- bare a-Al2O3 surface, C atom (bonded to 2 C and N) of intact adsorbed aniline, surface concentration Γ = 0.90 nm⁻²: HSE06 ΔSCF on r2SCAN+rVV10 geometries (remark: not checked against measurements; one small patch, and a learned potential made the glass) binding-energy shift ΔEb of the C 1s photoemission peak from that of C bound to N and 2 C in gaseous benzenamine 0.82 eV
- non-crystalline In2O3, O atom (bonded to 4 In at 2.10 to 2.37 Å), melt-quench model no. 5, without defects: r2SCAN with semicore states (remark: such values missed their lab check; a learned potential made the glass) ¹⁷O quadrupole coupling C_Q (eQV_zz/h) 1.82 MHz
- α-calcium fluoride, V_F, spin state with total moment 1 μB for defect charge 0 and 0 μB for defect charge -1: DD-r2SCAN (remark: such values missed their lab check) emission FWHM at 0 K for hole capture in charge state -1 0.59 eV
- SrTiO3(001) (tetragonal, TiO2-terminated), bare before adsorption of 0.8 HBr per nm², 1.21 nm² surface cell: r2SCAN+rVV10 shift of the vacuum level from the unmodified surface, relative to the potential deep in the slab 0.66 eV
- Hf0.5Zr0.5O2:(Y,Mo) in the polar Pca2₁ phase, on 12.5% and 6.25% of cation sites respectively, stress-free, Hf13Zr13Y4Mo2O64 SQS supercell, one configuration: HSE06 (remark: not checked against measurements) lattice constant a 5.308 Å, b lattice parameter 5.081 Å, c 5.103 Å
- bare β-Si3N4(10-10), C atom (in C2H3O2; bonded to 3 H and C) of reacted acetic acid (split into C2H3O2 (on Si) and H (on N)), coverage 0.76 per nm²: r2SCAN ΔSCF on r2SCAN+rVV10 geometries (remark: its lab check passed, but had no case like this; other products may be lower; less sure, as electrons probably drifted into a level that the hole pulls down) BE(C 1s) relative to E_vac of the surface prior to adsorption (single-line experimental calibration) 292.60 eV
- clean anatase TiO2(101), surface Ti atom (bonded to 5 O, and to O of the adsorbate; 0.8 Å below the adsorbate-free surface's top heavy atom) beside intact adsorbed CoCp(CO)2, surface concentration Γ = 0.86 nm⁻²: r2SCAN ΔSCF on r2SCAN+rVV10 geometries (remark: its lab check passed, but had no case like this; less sure, as electrons probably drifted into a level that the hole pulls down; less sure for a transition metal in a compound) Ti 2p3/2 core-level shift with respect to the substrate line -0.22 eV, Ti 2p3/2 core-level shift from the substrate line (final-state part only) 0.05 eV
- bare monoclinic ZrO2(-111), surface Zr atom (bonded to 6 O, and to Cl of the adsorbate; 1.4 Å below the adsorbate-free surface's top heavy atom) beside intact adsorbed Cl2, coverage 0.75 per nm²: r2SCAN ΔSCF on r2SCAN+rVV10 geometries (remark: its lab check passed, but had no case like this; its calibration, in a metal, may not carry over; at best metastable, as a reacted form is lower; less sure for a transition metal in a compound) BE(Zr 3d5/2) relative to E_vac of the surface prior to adsorption (single-line experimental calibration) 186.74 eV
- layered hexagonal (held flat) ZnO with S on 4.17% of the anion sites, stress-free, Zn48O46S2 cell: r2SCAN+rVV10 Zn effective coordination number 4.2, mean bond distance of Zn to its bonded neighbours 2.026 Å, O effective coordination number 4.2, mean bond distance of O to its bonded neighbours 2.019 Å, S effective coordination number 5.0, mean bond distance of S to its bonded neighbours 2.265 Å
- bixbyite yttrium oxide, Ca_Y–F_O complex, charge +1, spin 1/2, on the Y site with 6 O at a mean 2.28 Å, about C1 symmetry, nucleus: Y with 6 O at 2.16 to 2.55 Å, 2.55 Å from the atom with the most spin: HSE06 net spin within the atom's Voronoi cell -0.002 electrons, Ns↑ − Ns↓ in the atom's PAW sphere -0.002 electrons, site-projected net spin of p character (PAW sphere) 0.004 electrons, integrated d spin density inside the atomic PAW sphere -0.005 electrons, f-orbital spin population in the atom's PAW sphere 0.004 electrons
- HZO (space group Pc), C_O–F_O complex, polar orthorhombic phase, Hf and Zr in alternate (001) planes, charge -2, spin 1/2, on the O site with 1 Hf and 2 Zr at a mean 2.11 Å and the O site with 2 Hf and 2 Zr at a mean 2.19 Å, about C1 symmetry, nucleus: F with 2 Zr at 2.14 to 2.37 Å and 1 Hf at 2.27 Å, part of the defect, 2.14 Å from the atom with the most spin: r2SCAN on HSE06 geometries (remark: in a test radical the isotropic part was over 25% off the all-electron value) ¹⁹F isotropic hfc constant 5.68 MHz, axial component b of the fluorine-19 hyperfine interaction (A∥ = a_iso + 2b) 8.66 MHz
- O-vacancy defect in an a-In-Ti-O film composition of In:Ti = 5:1 (atomic), site-averaged: HISS + transition-state theory with r2SCAN prefactors (remark: a learned potential made the glass; not checked against measurements; leaves out hops that are too fast for the theory, which lowers the mean) log10 of the vacancy hop rate (s⁻¹), lowest-barrier hop, charge state +2, 400 °C 8.3
- hydroxylated h-La2O3(0001) (10.0 OH nm⁻²), band of the antisymmetric Si-C stretch of CH3 bonded to Si (mixed with the rock of CH3 bonded to Si; 2 modes per cell) at the reacting site after the step O-H* + SiMe3(NMe2) → O-SiMe3* + HNMe2, cell area 1.2 nm²: r2SCAN+rVV10 (remark: such values missed their lab check in r2SCAN+rVV10; one of several forms of this termination; the product may have lower forms) harmonic vibrational frequency of the band's lowest mode 666 1/cm, harmonic frequency ω of the band's highest-frequency mode 672 1/cm
- reaction SiH2Cl2* → SiH2Cl* + Cl* on Si-terminated MnP-type RhSi(011) (axes b < a < c) precovered with 8.8 Cl per nm², surface cell area 1.58 nm²: harmonic transition-state theory on RPBE//rev-vdW-DF2 log10 of the reactive sticking coefficient at 300 °C, neglecting site blocking by the layer -31.3
- amorphous oxide of Ga and Zn in the atomic ratio 1:2, H atom (neighbours Ga at 1.60 Å (which has 3 O); nearest O at 2.73 and 2.73 Å) at an O vacancy holding one H (charge 0; as H on metal; the missing O was bonded to 3 Ga; nearest metals Ga at 1.7 Å, Ga at 1.9 Å, Ga at 2.3 Å, Zn at 3.4 Å and Zn at 3.7 Å): LAK on r2SCAN geometries (remark: not checked against measurements; a learned potential made the glass; it may ionize in a larger cell; this form is never the stable one in HSE06) isotropic part of the ¹H hyperfine tensor 89 MHz, principal hyperfine parameter Aii of ¹H (smallest in magnitude) 83.0 MHz, principal value of A(¹H) with the second-largest magnitude 85.0 MHz, largest-magnitude principal value of the ¹H hyperfine tensor 100 MHz
- MoCl4 adsorbed on Mo(110) precovered with 3.6 C2H5 per nm², 1.12 nm² cell: RPBE//rev-vdW-DF2 (remark: the same calculation in rev-vdW-DF2 missed its lab check on clean surfaces; it may split as it lands) E_ads (negative if bound) -1.75 eV
- hydroxylated β-Ga2O3(010) surface (5.8 terminal OH nm⁻², 5.8 bridging OH nm⁻²), reaction O-H* + Zr(NMe2)4 → O-Zr(NMe2)3* + HNMe2 (first ligand exchange), 1.37 nm² surface cell: HSE06-D3(BJ)//r2SCAN+rVV10 (remark: not checked against measurements; a surface atom is also pulled from its site; other bonds change too) E(separated products) − E(separated reactants) -1.71 eV, E_des of the gaseous product 0.86 eV
- *CHCHCHCHCH + *O → *CHCHCHCHC + *OH on Pt(111): harmonic transition-state theory on RPBE//rev-vdW-DF2 log10 of the forward reaction rate per site in s⁻¹ at unit coverages and 200 °C 0.9, log10 of the forward reaction rate per site in s⁻¹ at unit coverages and 300 °C 3.1, log10 of the forward reaction rate per site in s⁻¹ at unit coverages and 400 °C 4.6, log10 of the backward rate constant in site⁻¹ s⁻¹ at 300 °C and unit coverages 1.5
- Ta(CH3)3(NH)Cl2* → Ta(CH3)2(NH)Cl2* + CH3* on TaN(10-11) (ε phase, N-term.): r2SCAN+rVV10//rev-vdW-DF2 (remark: the same calculation in rev-vdW-DF2 missed its lab check) ETS − EIS, with the adsorbed reactant as initial state 0.15 eV
- 5-atom silver nucleus on the surface of monolayer MoSe2, lowest-energy isomer identified, without surface reaction: PBEsol (remark: the same calculation in r2SCAN+rVV10 missed its lab check) energy gain per atom on clustering of isolated adatoms (positive if clustering is favourable) 0.95 eV, single-atom removal energy, referenced to an isolated adatom on the surface 1.28 eV, E_f/atom, referenced to the bulk metal 1.32 eV, mean adsorption energy per atom relative to free atoms (positive = exothermic) 1.77 eV, ΔE of fission into supported clusters of size 3 and 2 1.53 eV
- cleavage of the Ge–O bond by aqueous OH⁻ in the Ge(OGeH3)2(OH)-OGeH3 cluster model of GeO2, 3 additional explicit H₂O, etchant at 1 mol L⁻¹, associative reaction path: PBE0-D3(BJ)/SMD//B3LYP-D4 (remark: this method missed its lab check) ΔG of the reactant complex vs. separated reactants (25 °C) -4.6 kJ/mol, Gibbs activation energy ΔG‡ of TS1 measured from the separate reactants (2 H transfers with formation of the Ge-O bond, 25 °C) 41.0 kJ/mol, Gibbs free energy of the intermediate (adduct) relative to the separated reactants at 25 °C 3.4 kJ/mol, relative free energy of TS2 at 25 °C (Ge-O cleavage, separated reactants taken as zero) 32.9 kJ/mol, Gibbs free energy of the product complex relative to the separated reactants at 25 °C 2.3 kJ/mol
- zincblende boron nitride, B_i, total magnetic moment 0 μB for q = +1 and 1 μB for q = 0, metastable configuration at q = +1: r2SCAN (remark: such values missed their lab check) lattice relaxation energy in charge state +1, starting from the relaxed structure of charge state 0 0.76 eV, lattice relaxation energy in charge state 0, starting from the relaxed structure of charge state +1 2.43 eV
- osmium (space group P6_3/mmc), vacancy-assisted Mn migration, on the Os sublattice, in a pair with one Os vacancy: r2SCAN (remark: this method missed its lab check on differences between solutes) intrinsic diffusion activation energy (equilibrium vacancies) 6.15 eV, activation energy for diffusion with a frozen-in vacancy concentration 2.88 eV
- bare Ir(111), band of the scissor of CH2 bonded to C and Ir (mixed with the bend of CH bonded to two C and Ru; one mode per cell) at the reacting site after the step Ru(EtCp)2 → C14H17Ru* + H* (Ru(EtCp)2 dissociates at a C-H bond of an ethyl's CH3), 1.0 nm² cell: r2SCAN+rVV10 (remark: not checked against measurements; the product may have lower forms) infrared intensity I⊥ (per cell, field perpendicular to the surface plane) 0.1 km/mol